Calculated properties

NaErTi2O6 (Pmn2_1); r²SCAN; ε∞: 5.52
CaYO(BO3) (Pnma); HSE; computed lowest direct bandgap: 6.07 eV
Ag2Zn7 (Cmcm); r²SCAN; magnetic moment per atom: 0.00 μB/atom
Pd3Ge4 (R-3m); GGA-PBEsol; bulk modulus: 126 GPa
akimotoite (MgSiO3) (R-3); r²SCAN, of the electrons alone, at long wavelengths; refractive index anisotropy (Δn): 0.030; refractive index (RI): 1.731 [lab value: MgSiO3 (enstatite (orthorhombic), Pbca): size of the birefringence 0.009; MgSiO3 (enstatite (orthorhombic)): refractive index 1.65 (at 589 nm, single value)]
Y4PtTe (Pnma); r²SCAN; transport spin polarisation Pt (negative for minority spin): 0.00 %; lowest Drude plasma frequency in any crystal direction: 0.92 eV; highest Drude plasma frequency along any direction: 3.21 eV; ρλ product: 30.7 10⁻¹⁶ Ω m²; resistivity–mean free path product along the most favorable axis: 12.9 10⁻¹⁶ Ω m²; product of bulk resistivity and mean free path along the least favourable axis: 135.5 10⁻¹⁶ Ω m²
RbLaS4 (P4/nbm), temperature: 900, bands: hse06, carriers: holes, doping: 19; strained cells' levels (r²SCAN, without spin-orbit coupling); hole deformation potential: 2.1 eV
Cu2VO5 (C2/m); r²SCAN+U; computed electronic band gap: 0.24 eV
BaDy2O4 (Pnma); r²SCAN; density: 8.04 g/cm^3; energy relative to the most stable decomposition products: -26 meV atom⁻¹
V8Tc (I4/mmm); r²SCAN; density: 7.01 g/cm^3; energy relative to the most stable decomposition products: 3 meV atom⁻¹; cohesion energy: 4.96 eV per atom; density of states at the Fermi level: 1.26 per eV per atom
Cu2MgSiSe2S2 (C2); HSE; computed lowest direct bandgap: 2.53 eV
Ti2VMo2 (R-3m); r²SCAN+rVV10, for the best-conducting or the mean polarisation (remark: above a zero of ε1 at 3.19 eV that is too damped to count); Epl of the lowest plasmon mode (best-conducting or average polarization): 10.66 eV
Mg3CdSe4 (P-43m); r²SCAN+rVV10; E_f: -1.27 eV per atom
Ta4NbB6 (Cmmm); r²SCAN; plasma frequency anisotropy ωp,mid/ωp,max along the principal axes: 0.96; flat-surface solar absorptance: 40 %; luminous transmittance in daylight (10 nm film): 24 %; plasmonic FOM (−Re ε/Im ε) at 633 nm: 0.07; reflectivity R(λ = 633 nm): 56 %; difference in %R between polarizations (λ = 633 nm): 5 points
cesium ruthenate(VI) (Pnma), double counting: following, bands: r2scan, kelvin: 1000, wavelength: 633; r²SCAN+DMFT at 1000 K with a U on the anions (remark: as a metal, which may be false); paramagnetic gap from the DMFT optics calculation: 0.0 eV; reflectance at a wavelength of 633 nm from dynamical mean-field theory: 10 %; DMFT absorption coefficient at 633 nm: 0.3 per μm; optical spectral weight ratio SW_DMFT/SW_band (0.5 eV cutoff): 10 %; solar absorptance αs of the smooth metallic surface (DMFT): 90 %; T_vis of a 10 nm metal film from DMFT: 96 %
Ni2CoO4 spinel (Fd-3m); r²SCAN; density: 5.95 g/cm^3; energy relative to the most stable decomposition products: -27 meV atom⁻¹; cohesion energy: 4.86 eV per atom; density of states at the Fermi level: 0.27 per eV per atom